DFT results

MACE-MPA-0 (machine-learned potential) run on Ag3CuAl3 in I4mm, no. 107 (remark: doubtful: it relaxed to a cell whose proportions differ from the given one's by over 8%) finished: mean atomic volume = 16 Å^3/atom
OFR2 run on TaSn2S3Se3 in P3m1, no. 156, Br_Se center (site 1 of 3), 8.33% Br finished: DOS near EF (about ±0.4 eV) = 0.342 states/eV per atom
DFT (r2SCAN) run on Ca3Cu2O5 in Immm, no. 71 finished: cell parameter a = 3.215 angstrom, lattice parameter b = 3.800 angstrom, c lattice constant = 19.79 angstrom, calculated density = 4.497 g/cc, mean nearest-neighbour distance = 2.051 angstrom, minimum atomic pair distance r_min = 1.900 angstrom
DFT (PBEsol) run on tetragonal zircon BiVO4 in I4_1/amd, no. 141, Mg_Bi center, 1 in 6 finished: cell parameter a = 7.203 angstrom, c lattice constant = 6.352 angstrom, ⟨d⟩ from the doped site to its 8 NNs = 2.377 angstrom, change in average atomic volume = -3.554 %
hybrid DFT (HSE06) run on MgZn4S3Se2 in I-4m2 finished: mean atomic volume = 22 Å^3/atom
hybrid DFT (HSE06) run on Y2Rh3PdGa4 in C222, no. 21, Ti_Y center, 1 in 6 finished: DOS near EF (about ±0.4 eV) = 0.420 states/eV per atom
DFT (PBEsol) run on K2NiF4-type Sr2TiO4, Zr_Ti center, 1 in 5 finished: cell parameter a = 3.921 angstrom, c lattice constant = 12.56 angstrom, ⟨d⟩ from the doped site to its 6 NNs = 2.056 angstrom, change in average atomic volume = 2.634 %
rVV10 run on W2MoS6 in P1, no. 1, Cl_S center (site 5 of 6), 1 in 24 finished: substitution energy E_sub = 1.2 eV